compound	system	functional	remark	common logarithm of the reaction probability per surface collision from the gas phase at 300 °C, layer blocking not included
surface reaction H$_2$O_ads → OH_ads + H_ads on Ir(211) with 1.8 × 10¹⁴ cm⁻² of preadsorbed CH$_2$CHCH$_2$	1.09 nm² cell	harmonic transition-state theory on RPBE//rev-vdW-DF2	any barrier to entering the layer is left out	-5.6
surface reaction CH$_3$CH(CH$_3$)OH_ads → CH$_3$CH(CH$_3$)O_ads + H_ads on Mo(110) with 3.6 × 10¹⁴ cm⁻² of preadsorbed PF$_3$	1.12 nm² cell	harmonic transition-state theory on r²SCAN+rVV10//rev-vdW-DF2	the same calculation in rev-vdW-DF2 missed its lab check on clean surfaces' barriers; any barrier to entering the layer is left out; may be too fast, as any rise to the separated fragments isn't counted	0.0
the reaction CH3CH2I* → CH2CH2I* + H* on Ru(0001) precovered with 0.6 cymene per nm²	1.59 nm² cell, cymene: p-cymene	harmonic transition-state theory on optB88-vdW//rev-vdW-DF2	the same calculation in rev-vdW-DF2 missed its lab check on clean surfaces' barriers; any barrier to entering the layer is left out; the saddle is mainly another motion than the bond's breaking; may be too fast, as any rise to the separated fragments isn't counted; a reactant or product has no intact minimum; further bonds break past the saddle	0.0
surface reaction RhCl(CO)$_2$_ads → Rh(CO)$_2$_ads + Cl_ads on Rh(111) with 5.0 × 10¹⁴ cm⁻² of preadsorbed C$_2$H$_5$	1.01 nm² cell	harmonic transition-state theory on rev-vdW-DF2	this method missed its lab check on clean surfaces' barriers; may be too fast, as any rise to the separated fragments isn't counted	0.0